Task: estimate the PW91 result for NiCuAl2 (P4/mmm) (+2.4% biaxial strain in the (001) plane).
Answer: average volume per atom 13 Å³ per atom

Task: estimate the SevenNet-0 (machine-learned potential) result for Zr2TiC (P63/mmc) (remark: without LO-TO splitting).
Answer: highest phonon wavenumber at q = 0 (without LO–TO splitting) 536 cm-1

Q: What does PBE+D3(BJ) give for LiCaMg2 (P4/mmm, no. 123) (+1.2% isotropic strain within the (001) plane)?
A: The calculated band gap is 0.0 eV.

Task: estimate the PBE result for BaPbV2Se6 (P-6m2, no. 187) (P = 2 GPa).
Answer: net magnetization 0.2 μB per atom

As measured, Sb2Se3 (Pnma) has a = 11.68 Å (300 K, on the paper's own axes) and a density of 5.81 g/cm³ (orthorhombic).
Q: What does PBE+D3(BJ) give for Sb2Se3 (antimony selenide) (Pnma, no. 62)?
A: The unit cell dimension a is 11.68 angstrom, the lattice parameter b is 3.987 angstrom, the length of lattice vector c is 11.32 angstrom, the calculated density is 6.052 g cm⁻³, the ⟨d_NN⟩ is 2.691 angstrom and the min. Sb–1NN distance is 2.640 angstrom.

Q: What does PBEsol+U give for Zn2SeTe (P3m1)?
A: The compression modulus is 55 GPa.

Task: estimate the PBEsol result for α-iron(III) fluoride (remark: not the ground state).
Answer: net magnetization 1.2 μB per atom

Q: What does PBE give for Mo7CrN8 (Cm, no. 8) ((001) in-plane biaxial strain of -1.5%, no out-of-plane cell relaxation)?
A: The ⟨d_NN⟩ is 2.107 angstrom, the min. Cr–1NN distance is 2.046 angstrom and the longest Cr bond length in the first coordination shell is 2.171 angstrom.

Experiment gives Fe4N (Pm-3m) a formation enthalpy of -2.5 kcal/mol (298 K).
Q: What does PBEsol give for Fe4N (Pm-3m)?
A: The formation energy is -0.1 eV per atom.

Q: What does HSE06 give for a sheet of Pt3S3Te2Se?
A: The calculated direct gap E_g,dir is 1.831 eV.

Task: estimate the r2SCAN result for Ti3Mo5N8 (Pmm2) (+3% uniaxial strain along [001]).
Answer: average volume per atom 10 Å³ per atom

Task: estimate the PET-MAD-S 1.6+D3(BJ) (machine-learned potential) result for β-gallium selenide (P6_3/mmc, no. 194) ((0001) in-plane biaxial strain of -2.25%, no out-of-plane cell relaxation).
Answer: lowest optical-branch frequency at the BZ center (negative for an imaginary mode) 19.60 cm-1